DFT-HSE06 gives ScSeS [P-1] (remark: doubtful) an electron effective mass of 0.54 m_e.

r²SCAN+D3(BJ) gives SnGeO3 [P21/m] (remark: doubtful: it relaxed to a cell whose proportions differ from the given one's by over 8%) an electron effective mass of 0.44 m_e.